Computed values

Crystal, Symmetry, System, Functional, Remark, Electron effective mass m* [m_0], measured
VCdAgO4, #62, -, PBE+U, -, 0.91, -
GeSi3O8, #5, -1.5% [010] uniaxial strain, DFT (PBEsol), -, 0.59, -
Rb3Au3Sb2, R-3m, -2.25% uniaxial strain along [0001], RPBE, -, 0.40, -
β-HgCu2I4, -, "uniaxial ε_[110] = +2.4%, ε⊥ = 0", DFT (PBE), -, 0.19, -
Cd3ZnTe2Se2, Amm2, "-3.6% uniaxial strain along [001], other dimensions held", r2SCAN meta-GGA, -, 0.10, -
PbSnSSe, #6, -, DFT-LDA, -, 0.20, -
ScYAl2O6, P-3m1, -, DFT-LDA, -, 0.44, -
Sn2CaBaO6, #6, -, RPBE, -, 0.20, -
AlKF4, #119, in the KGaF4 lattice, DFT (PBEsol), -, 0.58, -
NiPS3, #12, "biaxial ε∥ = +0.5%, (001) plane", r2SCAN+rVV10, doubtful, 1.77, -
GeSi2N4, #9, -, PBE+D3(BJ), -, 0.49, -
Mg3SSe2, #44, -, DFT (PBEsol), -, 0.20, -
AlGaIn2N4, #8, +1.5% [100] uniaxial strain, BLYP, -, 0.11, -
Al2BiScO6, #146, -, DFT-LDA, -, 0.62, -
Y2Cl3, #12, "biaxial ε∥ = +3.6%, (001) plane", DFT (PBE), -, 2.45, -
BaLaPI2, #187, external pressure of 6 GPa, r2SCAN meta-GGA, doubtful: the gap is so narrow that the bands may be inverted, 1.94, -
Cu3TeS3Cl, #160, sheared by +1.5% between the [1-100] and [11-20] axes, DFT (PBEsol), -, 0.57, -
Al2CS, #156, "biaxial ε∥ = -2.4%, (11-20) plane", PBEsol+D3, -, 0.36, -
VTaO5, #11, -3% [100] uniaxial strain, r2SCAN meta-GGA, doubtful, 3.57, -
ZnTe, -, +3.6% biaxial (001) strain at constant perpendicular cell length, WC, -, 0.05, "unstrained ZnTe (cubic, F-43m): electron mass 0.122 m_e"
AlGa3Zn2O8, #166, "biaxial ε∥ = -0.75%, (0001) plane", DFT (PBEsol), -, 0.26, -
Mg3CdZn4O8, Pm, -, DFT (PBEsol), -, 0.20, -
Ba6SiGeO10, #121, "biaxial ε∥ = +1%, (110) plane", DFT (PBEsol), -, 0.48, -
Mo2SeS3, -, "nanosheet, ε_biax = +0.8% in plane", GLLB-SC, -, 0.43, -